Simulation summary

Q: What does DFT-PBEsol give for the (001) surface of SrIr4In6 (I-42m) (5.0 Å film)?
A: The electron work function is 4.29 eV.

Q: What does SOGGA give for monoclinic La<sub>4</sub>Pd<sub>2</sub>Sn<sub>5</sub>(110) (C2/m) (4.3 Å film)?
A: The electron work function is 3.53 eV.

Task: estimate the DFT-r2SCAN result for tetragonal Pd<sub>6</sub>CuAs(100) (I4/mmm) (6.1 Å film).
Answer: electron work function 4.95 eV

Task: estimate the DFT (LDA) result for a thin film exposing the (110) face of Hf<sub>3</sub>RuPd<sub>2</sub> (about 9 Å thick, with Pt for the outermost Pd).
Answer: electron work function 3.97 eV

Task: estimate the WC result for tetragonal Nb<sub>2</sub>Rh<sub>2</sub>InSb(110) (I-42d) (8.7 Å film).
Answer: electron work function 4.08 eV

Task: estimate the AM05 result for trigonal NbV<sub>5</sub>(10-10) (P-3m1) (7.4 Å film).
Answer: electron work function 3.34 eV

Task: estimate the DFT (LDA) result for tetragonal HfTi<sub>2</sub>C<sub>2</sub>N(110) (I4mm) (8.8 Å film).
Answer: electron work function 4.01 eV

Q: What does DFT-r2SCAN give for the (110) surface of Ta5Pd (P4/mmm) (9.3 Å film)?
A: The electron work function is 4.63 eV.

Q: What does DFT-PBEsol give for trigonal VMo<sub>2</sub>CrN<sub>4</sub>(11-20) (P3m1) (5.5 Å film)?
A: The electron work function is 4.15 eV.

In experiments on the (001) surface of Ta (Im-3m), the work function is 4.15 eV (single crystal, (001) face).
Q: What does DFT-r2SCAN give for the (001) surface of Ta (Im-3m) (11.5 Å film)?
A: The electron work function is 3.83 eV.

Q: What does r2SCAN+SOC give for the (110) surface of Ba5Ag (P4/mmm) (11.7 Å film)?
A: The electron work function is 2.26 eV.

Task: estimate the PBEsol+SOC result for tetragonal U<sub>2</sub>N<sub>2</sub>Te(101) (I4/mmm) (11.0 Å film).
Answer: electron work function 2.27 eV